Simulation summary

RPBE//rev-vdW-DF2 predicts that the reaction Ru(hfac)2(CO)2* → Ru(hfac)2(CO)* + CO* on Ru(0001) precovered with 3.8 CO per nm² (1.59 nm² cell, hfac: hexafluoroacetylacetonate) (remark: any barrier to entering the layer is left out) has an E_TS relative to the gas-phase reactant of 1.71 eV.